Calculated properties

Formula	System	Theory	Remark	Maximum of the total ionization cross section σ_ion(E) for electron collisions [Å²]	Electron energy E_max at peak ionization cross section [eV]
gaseous AlF2Br	name: bromodifluoroaluminium	binary-encounter-Bethe (BEB) theory on Hartree-Fock orbitals with an ωB97M-V threshold	not checked against measurements	7.48	82
gaseous NFBr	name: bromofluoronitrogen	binary-encounter-Bethe (BEB) theory on Hartree-Fock orbitals with an ωB97M-V threshold	not checked against measurements	5.99	84
gaseous CHBrI2	name: bromodiiodomethane	binary-encounter-Bethe (BEB) theory on Hartree-Fock orbitals with an ωB97M-V threshold	not checked against measurements	16.2	58
gaseous Nb(OEt)3	name: triethoxoniobium	binary-encounter-Bethe (BEB) theory on Hartree-Fock orbitals with an ωB97M-V threshold	not checked against measurements; Hartree-Fock's electronic state may differ from DFT's	25.8	78
gaseous GeF(NH2)2	name: diamidofluorogermanium	binary-encounter-Bethe (BEB) theory on Hartree-Fock orbitals with an ωB97M-V threshold	not checked against measurements	8.69	84
gaseous NiH2	name: nickel dihydride	binary-encounter-Bethe (BEB) theory on Hartree-Fock orbitals with an ωB97M-V threshold	not checked against measurements; its ionization threshold is unsure; Hartree-Fock's electronic state may differ from DFT's; a ground state's spin is unsure	4.13	71
gaseous AlMe2(CH2tBu)	name: dimethyl(neopentyl)aluminium	binary-encounter-Bethe (BEB) theory on Hartree-Fock orbitals with an ωB97M-V threshold	not checked against measurements	22.4	72
gaseous AsH2I	name: iodoarsine	binary-encounter-Bethe (BEB) theory on Hartree-Fock orbitals with an ωB97M-V threshold	not checked against measurements	10.2	54
gaseous Hf(OEt)4	name: tetraethoxohafnium	binary-encounter-Bethe (BEB) theory on Hartree-Fock orbitals with an ωB97M-V threshold	not checked against measurements; Hartree-Fock's electronic state may differ from DFT's	31.1	82
gaseous ZrCp(OH)3	name: (cyclopentadienyl)trihydroxozirconium	binary-encounter-Bethe (BEB) theory on Hartree-Fock orbitals with an ωB97M-V threshold	not checked against measurements; Hartree-Fock's electronic state may differ from DFT's	19.5	82
gaseous InMe(AsH3)	name: (arsine)(methyl)indium	binary-encounter-Bethe (BEB) theory on Hartree-Fock orbitals with an ωB97M-V threshold	not checked against measurements	13.1	62
gaseous Ir(CO)(N2)	name: carbonyl(dinitrogen)iridium	binary-encounter-Bethe (BEB) theory on Hartree-Fock orbitals with an ωB97M-V threshold	not checked against measurements; Hartree-Fock's electronic state may differ from DFT's	11.4	82
gaseous MoH(CO)	name: carbonylhydridomolybdenum	binary-encounter-Bethe (BEB) theory on Hartree-Fock orbitals with an ωB97M-V threshold	not checked against measurements; Hartree-Fock's electronic state may differ from DFT's	8.59	72
gaseous Ge(NMe2)4	name: tetrakis(dimethylamino)germane	binary-encounter-Bethe (BEB) theory on Hartree-Fock orbitals with an ωB97M-V threshold	not checked against measurements	34.1	76
gaseous GaMe2(NH2)	name: amidodimethylgallium	binary-encounter-Bethe (BEB) theory on Hartree-Fock orbitals with an ωB97M-V threshold	not checked against measurements	11.6	76
gaseous RuCp(CO)2	name: dicarbonyl(cyclopentadienyl)ruthenium	binary-encounter-Bethe (BEB) theory on Hartree-Fock orbitals with an ωB97M-V threshold	not checked against measurements; Hartree-Fock's electronic state may differ from DFT's	20.3	82
gaseous TiCl3(OiPr)	name: trichloro(isopropoxo)titanium	binary-encounter-Bethe (BEB) theory on Hartree-Fock orbitals with an ωB97M-V threshold	not checked against measurements; Hartree-Fock's electronic state may differ from DFT's	20.4	78
gaseous Rh(PF3)4	name: tetrakis(trifluorophosphine)rhodium	binary-encounter-Bethe (BEB) theory on Hartree-Fock orbitals with an ωB97M-V threshold	not checked against measurements; Hartree-Fock's electronic state may differ from DFT's	23.6	113
gaseous Mo(PF3)5	name: pentakis(trifluorophosphine)molybdenum	binary-encounter-Bethe (BEB) theory on Hartree-Fock orbitals with an ωB97M-V threshold	not checked against measurements; Hartree-Fock's electronic state may differ from DFT's	28.9	110
gaseous MgCl(NHMe)	name: chloro(methylamido)magnesium	binary-encounter-Bethe (BEB) theory on Hartree-Fock orbitals with an ωB97M-V threshold	not checked against measurements	11.3	68
gaseous SO2Cl2	name: sulfuryl chloride	binary-encounter-Bethe (BEB) theory on Hartree-Fock orbitals with an ωB97M-V threshold	not checked against measurements	10.2	86
gaseous WOBr	name: bromooxotungsten	binary-encounter-Bethe (BEB) theory on Hartree-Fock orbitals with an ωB97M-V threshold	not checked against measurements; Hartree-Fock's electronic state may differ from DFT's	9.54	72
gaseous TaCl3(NEtMe)	name: trichloro(ethylmethylamido)tantalum	binary-encounter-Bethe (BEB) theory on Hartree-Fock orbitals with an ωB97M-V threshold	not checked against measurements; Hartree-Fock's electronic state may differ from DFT's	22.9	74
gaseous AlBrI	name: bromoiodoaluminium	binary-encounter-Bethe (BEB) theory on Hartree-Fock orbitals with an ωB97M-V threshold	not checked against measurements	12.4	54